Computed values

- monoclinic HfO2 (P21/c), W on Hf's site next to a vacancy of O, in its lowest form at each charge: DD-r2SCAN (remark: the supercell may bias an open shell's anisotropy; not checked against measurements) lowest principal elastic dipole moment at charge 0 (positive sign: defect expands the lattice) -7.1 eV, intermediate eigenvalue of the elastic dipole tensor in charge state 0 (positive for lattice expansion) -4.5 eV, maximum eigenvalue of the elastic dipole tensor Pij for q = 0 (positive = expansive) -3.8 eV
- Si, calcium interstitial, most favourable atomic arrangement for each defect charge: hybrid DFT (HSE06) (remark: the spin is unsure) lowest principal elastic dipole moment at charge 0 (positive sign: defect expands the lattice) 10.9 eV, intermediate eigenvalue of the elastic dipole tensor in charge state 0 (positive for lattice expansion) 10.9 eV, maximum eigenvalue of the elastic dipole tensor Pij for q = 0 (positive = expansive) 11.8 eV
- 4H-SiC (P63mc), S on Si's site next to a vacancy of Si, in the lowest form on its migration path: DFT (r2SCAN) (remark: a rival form or path lies close; not checked against measurements) minimum eigenvalue of the elastic dipole tensor P(q = -2), electron chemical potential at the VBM (positive for a defect that expands the host) -8.5 eV, elastic dipole tensor, middle principal component, q = -2, EF at VBM, positive if the defect expands the lattice -1.0 eV, maximum principal elastic dipole, charge -2, EF − E_VBM = 0 (positive for expansion) 5.3 eV